{"formula": "Pb at the Σ3 symmetric tilt boundary with (111) boundary plane and [1-10] tilt axis in fcc Cu", "case": "substituting for Cu on the boundary plane, one solute atom per 0.66 nm²", "xc": "r2SCAN", "remark": "this method missed its lab check", "segregation energy relative to a substitutional site in bulk Cu (negative = favorable segregation) [eV]": 0.03}